First-principles data

[r²SCAN] In2Fe8Zr3Hf3 (Cm): average distance d_avg from Hf to the 8 nearest atoms = 2.678 Å, average distance d_avg from Zr to the 8 nearest atoms = 2.706 Å
[r²SCAN] Sn4Ir4ZrHf3 (Pm): average distance d_avg from Hf to the 8 nearest atoms = 2.932 Å, average distance d_avg from Zr to the 8 nearest atoms = 2.948 Å